Computed values

Crystal & Symmetry & Functional & Result \\
\hline
MnScSe3 & R-3 & r²SCAN & electric field gradient (EFG) Vzz at manganese nuclei 0.08 ×10²¹ V/m²; quadrupole asymmetry parameter for manganese 0.00; absolute value of the nuclear quadrupole coupling constant of manganese 0.666 MHz; Mn NQR frequency ν_NQR (highest line) 0.200 MHz; electric field gradient (EFG) Vzz at scandium nuclei 0.10 ×10²¹ V/m²; quadrupole asymmetry parameter for scandium 0.00 \\
Pd2Ga & Pnma & r²SCAN & mean ε2 over 800–2500 nm (interband only, no Drude term) 36 \\
NiIrB & Fdd2 & r²SCAN & elastic modulus c44 41.6 GPa; elastic modulus c55 126 GPa; elastic modulus c66 51.2 GPa \\
BaV13O18 & P-1 & r2SCAN+U & Pugh's ductility index (B/G) 1.81; longitudinal wave speed cL 7.24 km/s; sound velocity vT (shear mode) 4.09 km/s; mean sound speed 4.55 km/s; T_Debye 613 K; κph,min 1.8 W m-1 K-1 \\
Ba2MnS3 & Cmcm & r2SCAN+rVV10 & c-axis hole effective mass 1.4 m_e; hole effective mass along [010] 3.8 m_e; a-axis hole mass mh,a 19 m_e \\
NiIr4Ga5 & P4/mmm & r²SCAN & average volume of nickel atoms by Bader partitioning 12.0 Å3; average volume of iridium atoms by Bader partitioning 18.0 Å3; average volume of gallium atoms by Bader partitioning 10.2 Å3 \\
TaNbIr2 & P4/mmm & r²SCAN & ΔHf -0.6 eV/atom \\
Li2NiW2O8 & P-1 & r2SCAN+U & elastic shear modulus 67.6 GPa; Young modulus 172 GPa; transverse contraction ratio 0.27; density ρ 7.04 g/cm³; hydrostatic bulk modulus 124 GPa; universal elastic anisotropy (AU) 0.24 \\
Ba3LaO4 & I4/mmm & r²SCAN & plasma frequency 3.26 eV; root-mean-square Fermi velocity 5.90 ×10⁵ m/s; interconnect figure of merit ρλ 27.6 ×10⁻¹⁶ Ω m²; minimum plasma frequency 2.76 eV; max. plasma freq. 3.49 eV; ρλ along the most favorable axis 24.6 ×10⁻¹⁶ Ω m² \\
(C12H14N2)Br2 & P-1 & r²SCAN & bandgap (r2SCAN, SOC not included) 2.40 eV \\
Fe4Ir & I4/m & r²SCAN & magnetization M 2.4 μB per atom \\
ScNi2Al5 & I4/mmm & r²SCAN & imaginary dielectric function ε2 (interband only) at 3 eV 18; imaginary dielectric function ε2 (interband only) at 5 eV 9.4 \\
Ca6Co3RhO12 & P-1 & HSE06 & calculated bandgap 0.9 eV \\
SrMgFe(PO4)2 & P-1 & r2SCAN+U shifted to the HSE06 gap & absorption threshold for vertical transitions at α = 1 μm⁻¹ 4.07 eV; calculated onset–gap separation (E_onset − E_gap) 0.05 eV; absorption threshold for vertical transitions at α = 10 μm⁻¹ 7.17 eV; absorption coefficient at 589 nm from direct transitions 0.00 per μm; ideal solar conversion efficiency of a 0.5 micron thick PV cell without phonon-assisted absorption 0.0 % \\
K3Yb(SO4)3 & Cc & r²SCAN & conduction-band density-of-states effective mass 15 m_e; NC (300 K) 1.4e+21 cm⁻³; energy offset of the next same-spin conduction band 0.00 eV; hole effective mass 36 m_e; hole DOS effective mass 11 m_e; effective valence band density of states (300 K) 8.9e+20 cm⁻³ \\
ScNiRuIn & F-43m & r²SCAN & ε1 at 633 nm 1.7; ε″(633 nm) 15 \\
Cs2Hf(BO3)2 & R-3m & r2SCAN+rVV10 & average Bader charge of Cs 0.85 e; average Bader charge of Hf 2.79 e; average Bader charge of B 2.41 e; average Bader charge of O -1.55 e \\
MgCo2Sn2 & Pmmn & r²SCAN & bulk modulus B 81 GPa \\
Ba4Mg3 & I4/mmm & r²SCAN & elastic modulus c11 21.1 GPa; elastic modulus c12 8.2 GPa; elastic modulus c13 9.6 GPa; elastic modulus c33 19.1 GPa; elastic modulus c44 8.8 GPa; elastic modulus c66 11.6 GPa \\
SrHg2In2 & I4/mmm & r²SCAN & resistivity–mean free path product along the worst axis 18.8 ×10⁻¹⁶ Ω m² \\
Sc3RhZn3Ge2 & P-62m & r²SCAN & electric field gradient (EFG) Vzz at zinc nuclei -3.29 ×10²¹ V/m²; quadrupole asymmetry parameter for zinc 0.73; absolute value of the nuclear quadrupole coupling constant of zinc 9.70 MHz; Zn NQR frequency ν_NQR (highest line) 2.68 MHz; electric field gradient (EFG) Vzz at germanium nuclei -7.11 ×10²¹ V/m²; quadrupole asymmetry parameter for germanium 0.00 \\
YScAl & I4mm & r²SCAN & atomic volume 24 Å³ per atom \\
Y5Pd2In4 & Pbam & r²SCAN & elastic modulus c11 114 GPa; elastic modulus c12 46.5 GPa; elastic modulus c13 54.7 GPa; elastic modulus c22 133 GPa; elastic modulus c23 52.9 GPa; elastic modulus c33 97.3 GPa \\
BaVSbO6 & P-31c & r²SCAN & nearest-neighbour bond length d(V–O) 1.88 Å; nearest-neighbour bond length d(Sb–O) 1.98 Å; nearest-neighbour bond length d(Ba–O) 2.71 Å \\